{"compound": "Ga₂₇As₂₅N₂", "space_group": "P1", "method": "r²SCAN", "calculated band gap [eV]": 0.5}
{"compound": "Rb₃SmCl₆", "space_group": "P2₁/c", "method": "HSE06", "remark": "4f levels left out", "calculated band gap [eV]": 6.7}
{"compound": "Ce₄ThN₅", "space_group": "I4/m", "method": "HSE06", "calculated band gap [eV]": 0.0}
{"compound": "TiSnS2", "space_group": "P3m1", "method": "HSE06", "calculated band gap [eV]": 0.0}
{"compound": "Ba₂CaTc₂N₆", "space_group": "C2/m", "method": "HSE06", "calculated band gap [eV]": 2.7}
{"compound": "NaHg₂InS₄", "space_group": "I4̄2m", "method": "HSE06", "calculated band gap [eV]": 1.6}
{"compound": "Ag₂GaAlS₄", "space_group": "I4̄", "method": "GW (G0W0@r²SCAN)", "calculated band gap [eV]": 2.9}
{"compound": "MgHgSe₂", "space_group": "R3m", "method": "GW (G0W0@r²SCAN)", "calculated band gap [eV]": 1.3}
{"compound": "Zr₅In₃", "space_group": "Fmmm", "method": "r²SCAN", "calculated band gap [eV]": 0.0}
{"compound": "PaMn2Si2C", "space_group": "P4/mmm", "method": "r²SCAN", "calculated band gap [eV]": 0.0}
{"compound": "AgPb2PuO6", "space_group": "R3", "method": "HSE06", "calculated band gap [eV]": 2.3}
{"compound": "C₁₄H₁₃CuN₅O₂", "space_group": "P1̄", "method": "HSE06", "calculated band gap [eV]": 2.8}
{"compound": "Rb3Sr2PtO6", "space_group": "C2/m", "method": "HSE06", "calculated band gap [eV]": 1.3}
{"compound": "CsRb₂F₃", "space_group": "Immm", "method": "HSE06", "calculated band gap [eV]": 7.3}
{"compound": "CuH", "space_group": "P63mc", "method": "HSE06", "calculated band gap [eV]": 1.5}
{"compound": "MnTaTe₅", "space_group": "Cmcm", "method": "r²SCAN+rVV10", "calculated band gap [eV]": 0.0}
{"compound": "Fr₃Mn₂O₈", "space_group": "R3̄m", "method": "r²SCAN+U", "calculated band gap [eV]": 0.0}
{"compound": "PbMnCl₄", "space_group": "I4₁/amd", "method": "HSE06", "calculated band gap [eV]": 4.4}
{"compound": "SrCa₃V₄O₁₂", "space_group": "Pm", "method": "HSE06", "calculated band gap [eV]": 1.7}
{"compound": "Cm₂S₃", "space_group": "Pnma", "method": "HSE06", "calculated band gap [eV]": 1.3}
{"compound": "Sr₂MnSnSe₅", "space_group": "Cmc2₁", "method": "HSE06", "calculated band gap [eV]": 0.7}
{"compound": "AgSc₂S₄", "space_group": "Fd3̄m", "method": "r²SCAN", "calculated band gap [eV]": 0.0}
{"compound": "Sr₇Zr(BO₃)₆", "space_group": "R3̄", "method": "HSE06", "calculated band gap [eV]": 5.9}
{"compound": "Zn2MnCl6", "space_group": "C2/c", "method": "HSE06", "calculated band gap [eV]": 5.0}
{"compound": "CuCdNp₂O₈", "space_group": "Cmmm", "method": "HSE06", "calculated band gap [eV]": 3.0}
{"compound": "TlMgUBr₆", "space_group": "P3̄1c", "method": "HSE06", "calculated band gap [eV]": 2.9}
{"compound": "Cs₃Ac₃PuS₈", "space_group": "R3̄m", "method": "HSE06", "calculated band gap [eV]": 2.0}
{"compound": "BaCo(SeO₄)₂", "space_group": "R3̄", "method": "HSE06", "calculated band gap [eV]": 4.2}
{"compound": "RbVBr₃", "space_group": "P3̄c1", "method": "r²SCAN+U+rVV10", "calculated band gap [eV]": 3.2}
{"compound": "C17H17FO2", "space_group": "P-1", "method": "HSE06", "calculated band gap [eV]": 3.6}
{"compound": "CsV(SO₄)₂", "space_group": "P3̄", "method": "HSE06", "calculated band gap [eV]": 3.2}
{"compound": "Ba₇Ti₂Nb₄O₂₁", "space_group": "R3̄m", "method": "HSE06", "calculated band gap [eV]": 4.0}